Computed values

Calculations on ordered YHf$_{0.5}$Ti$_{0.5}$C$_{4}$ (space group Pmmm) ((1+1) SL) with PBEsol yield an average distance between Ti and its 12 nearest neighbours of 2.335 Å.